DFT results

Calculations on a (100) slab of Ga₃Al₂PSb₄ in Imm2 (4.2 Å thick) with PBE yield an ionization potential of 4.8 eV.

With PBEsol, we obtain for a neutral S vacancy in a sheet of MoSSe (36-atom cell) (remark: doubtful) an ionization potential of 5.1 eV.

Calculations on a (110) slab of thortveitite-type Mg₂As₂O₇ (15.3 Å thick) with HSE06@PBE yield an ionization potential of 9.0 eV.

Calculations on the (010) surface of HgP4 in P21/c (13.0 Å film) with r2SCAN yield an ionization potential of 5.1 eV.